We ran DFT-r2SCAN on Ru7Ag3 (P-6m2, no. 187) and found that its mean density of states in a window of roughly ±0.2 eV centred on E_F is 0.668 states/eV per atom.